the loss of one O atom from adsorbed RuO3 to the Ru(0001) surface, leaving RuO2* and O*, at a carbon precoverage of 3.9 atoms per nm² (periodic surface cell of 1.02 square nanometres) was studied in RPBE//rev-vdW-DF2 (remark: the layer rearranges into a higher form than its reference, and a lower one may exist; the search may have missed a lower arrangement of the layer; the top lies below the separated reactants or products), where its reverse barrier referenced to the products adsorbed separately equals 0.74 eV.